Calculated properties

r2SCAN+rVV10 with HSE06 band edges gives t-HfO2 (001) grown on cubic LiCl (100) an Ev(film) - Ev(substrate) of -0.31 eV and an Ec(film) - Ec(substrate) of -1.90 eV. r2SCAN+rVV10 with HSE06 band edges gives orthorhombic P2O5 (100) grown on rhombohedral BaTiO3 (11-20) an Ev(film) - Ev(substrate) of -2.13 eV and an Ec(film) - Ec(substrate) of 1.81 eV.